Simulation summary

amorphous In-Ga-Zn-O (In:Ga:Zn = 10:1:1), O atom (bonded to 2 In, 1 Ga and 1 Zn; 2.92 Å from the defect) at an O vacancy with one H 2.7 Å away (charge -1; as H on metal; the missing O was bonded to 3 In; the metals nearest to the vacant site are Ga at 1.6 Å, In at 2.1 Å, In at 2.1 Å, In at 2.2 Å and In at 3.9 Å) / LAK on r2SCAN geometries (remark: such values missed their lab check; a learned potential made the glass; it may ionize in a larger cell; metals trap two of the electrons, and in HSE06 such forms are almost never as stable as charge +1) / quadrupole coupling C_Q of ¹⁷O: 2.33 MHz
shorted capacitor of tetragonal (P4mm) PbTiO3 (001) between Ru(0001) electrodes, 11 cation planes thick, ending in TiO2, hcp Ru strained to fit the film, abrupt single-domain model / HSE06 band edges on the r2SCAN+rVV10 line-up (remark: this method missed its lab check; a band edge is near the Fermi level in r2SCAN+rVV10, so carriers may spill into the film; electrons in the film probably pin an interface's barrier) / electron barrier (interface that the polarization points away from): 0.72 eV / electron barrier (interface that the polarization points toward): 0.54 eV / hole barrier (interface that the polarization points away from): 2.21 eV / hole barrier (interface that the polarization points toward): 2.39 eV
amorphous In-Ga-Zn-O (In:Ga:Zn = 2:1:3), O atom (bonded to 1 Ga and 3 Zn at 1.94 to 2.05 Å), defect-free, quenched sample 5 / HSE06 on r2SCAN geometries (remark: such values missed their lab check; a learned potential made the glass) / quadrupole coupling C_Q of ¹⁷O: -2.32 MHz
Mn substituting for Al at the Σ5 (310)[001] symmetric tilt grain boundary in θ-CuAl2, 2.2 solute atoms per nm² / DFT (LDA) (remark: may include another fault beside the boundary) / magnetic moment of the Mn solute: 3.17 μB
grain-boundary diffusion of O along the (10-12)[1-210] symmetric tilt boundary of hcp Ti / DFT-r2SCAN (remark: this method missed its lab check; the host has moments that may be an artifact; not relaxed in its magnetic state) / migration barrier of the interstitial O (along [1-210]): 1.49 eV / migration barrier of the interstitial O (along [10-1-1]): 1.81 eV
In at the Σ13 (510)[001] symmetric tilt grain boundary in bcc Mo, one solute atom per 0.76 nm² / DFT-r2SCAN (remark: only its sign was checked against measurements) / Rice-Wang change in the work of separation per solute atom (negative if embrittling) (solute at its most stable site on either fracture surface): -1.55 eV / change in the work of separation per area (solute at its most stable site on either fracture surface): -0.33 J/m²
Zr substituted at the Ni position in non-crystalline Ni50Ta50, mean over sites / RPBE on r2SCAN geometries (remark: not checked against measurements; a learned potential made the glass; some hops differ from the host atom's; only 1 site gave a value; sites were chosen for an easy hop of the host's atom) / binding energy to a neighbouring Ni vacancy (positive if they attract): 0.08 eV
bare Pt(111) slab, surface Pt atom (bonded to 9 Pt, and to C and Mo of the adsorbate; 0.1 Å above the adsorbate-free surface's top heavy atom; one of 2 alike) beside reacted Mo(CO)6 (split into C5MoO5 (on Pt) and CO (on Pt)), coverage 0.94 per nm² / r2SCAN+rVV10 (remark: other products may be lower) / shortest bond length Pt-Pt: 2.69 Å / longest bond length Pt-Pt: 2.99 Å / bond length Pt-C (to the adsorbate): 2.35 Å / bond length Pt-Mo (to the adsorbate): 2.63 Å
cubic gallium monoarsenide, manganese substituting for gallium (MnGa), charge 0, spin 2, about C3v symmetry, nucleus: Ga with 4 As at 2.43 to 2.46 Å, 4.04 Å from the atom with the most spin, mean of 6 alike / DFT-HSE06 / net spin on the atom (in its Voronoi cell): 0.011 electrons / net s spin on the atom (in its PAW sphere): 0.005 electrons / net p spin on the atom (in its PAW sphere): 0.005 electrons
TaP (tantalum monophosphide) in I41md, no. 109, free-standing 1.57 nm diameter [110] nanowire, 58 atoms per repeat, as Ta29P29 / RPBE on rescaled r2SCAN geometries (remark: not checked against measurements; partly reconstructed from the ideal cut) / excess energy over the bulk crystal (0 K): 0.552 eV/atom / excess energy per nominal surface area (0 K): 2.17 J/m²
β-Si3N4(0001) (NH2: 6.0 nm⁻², NH: 6.0 nm⁻²), etch step (*N)2(*NH)Si(SH) + HF(g) + H2O(g) → (*N)2(*NH)SiF + H2O(g) + H2S(g) (HF replacing SH, with H2O as the proton's relay), 1.50 nm² cell / transition-state theory on RPBE//r2SCAN+rVV10 (remark: r2SCAN+rVV10 missed its lab check on barriers; a barrierless path may exist; a higher saddle may lie on the way) / log10 of the rate constant of crossing the barrier in s⁻¹ (from the adsorbed state, 25 °C): -21.2 / log10 of the rate constant of crossing the barrier in s⁻¹ (from the adsorbed state, 250 °C): -6.4
indium zinc oxide (amorphous, 2 In per 1 Zn), In atom (bonded to 5 O; to 6 O without the defect; 2.38 Å from the defect) at an O vacancy (charge +2; the missing O was bonded to 4 In; nearest metals In at 2.4 Å, In at 2.4 Å, In at 2.7 Å, In at 2.9 Å and Zn at 3.6 Å) / DFT-r2SCAN (remark: not checked against measurements; a learned potential made the glass; without the cell's charged background, about 0.2 eV higher per unit of positive charge; with the core hole its sign may differ) / initial-state In 1s binding-energy shift (relative to its element's mean in the defect-free film): 0.48 eV / initial-state In 1s binding-energy shift (relative to the same atom without the defect): 0.36 eV